First-principles data

| compound | theory | volume per atom [Å³/atom] |
|---|---|---|
| orthorhombic Al6Mn | r²SCAN | 15 |